Q: What does r²SCAN+rVV10 give for the reaction B2H6(g) → BH3* + BH3(g) (dissociative adsorption; one BH3 stays on the Ga atom) at the two atoms of one dimer (bare Si and bare Ga) on otherwise H-covered Si(001)-2×1 (2.36 nm² cell) (remark: the saddle covers only part of the step)?
A: The transition-state interatomic distance of the B–Ga bond made in the reaction is 2.43 angstrom, the d(B–B) at the TS (bond cleaved) is 1.87 angstrom, the transition-state interatomic distance of the B–H bond broken in the reaction, smaller of two values is 1.33 angstrom, the R(B-H) in the transition-state geometry, longer of the two bonds broken is 1.69 angstrom and the lower-bound estimate of the transition structure's imaginary frequency is 336 cm-1.